DFT results

- CaHfO<sub>6</sub>Sb<sub>2</sub> [R3]: HSE06 calculated E<sub>g</sub>^dir 4.551 eV
- GaIr<sub>2</sub>Zn [P4/mmm]: optB86b-vdW N(E) within ~0.2 eV of E<sub>F</sub> 0.223 states/eV per atom
- CsInTe [P3m1]: SevenNet-0 (machine-learned potential) B<sub>0</sub> 9 GPa
- Cl<sub>2</sub>CoO<sub>2</sub>Sr<sub>2</sub> [I4/mmm]: BLYP net spin moment 0.35 μB per atom